We ran r²SCAN with semicore states on a Ga atom (bonded to 4 O at 1.83 to 1.92 Å) in amorphous mixed oxide of indium, gallium and zinc in the atomic proportions 1:4:1 (defect-free quenched configuration #2) (remark: such values missed their lab check; a learned potential made the glass; the sign means little, as η is near 1) and found that its NQCC C_Q for Ga-71 is -22.5 MHz.

When the gas-phase dissociation Cu(acac)(C2H4)⁺ → Cu(acac)⁺ + C2H4 (acac: acetylacetonato) is calculated with ωB97M-V//ωB97X-D3(BJ) (remark: not checked against measurements; the double hybrid and the other functionals disagree), the E$_{diss}$ at 0 K is 1.54 eV.

We ran harmonic transition-state theory on rev-vdW-DF2 on Me-amd* + SiH$_2$* formation from SiH$_2$N(C(CH$_3$)(NCH$_3$))(CH$_3$)* on a (10$\bar{1}$5)-oriented Ru surface (Me-amd: N,N'-dimethylacetamidinate) (remark: this method missed its lab check on barriers; further bonds break past the saddle) and found that its decadic logarithm of the forward rate coefficient in s⁻¹ at 200 °C is 11.4, its decadic logarithm of the forward rate coefficient in s⁻¹ at 300 °C is 11.8, its decadic logarithm of the forward rate coefficient in s⁻¹ at 400 °C is 12.1 and its base-10 logarithm of the per-site reverse rate constant in s⁻¹ at 300 °C and unit coverages is 7.8.

We ran HSE06 on In$_{Be}$ in alpha-BeO and found that its nearest-neighbour In–O distance, charge state +1 is 1.96 Å, its off-center distance of the In dopant, charge state +1 is 0.04 Å, its nearest-neighbour In–O distance, charge state 0 is 2.04 Å, its off-center distance of the In dopant, charge state 0 is 0.03 Å, its nearest-neighbour In–O distance, charge state -1 is 2.14 Å and its off-center distance of the In dopant, charge state -1 is 0.11 Å.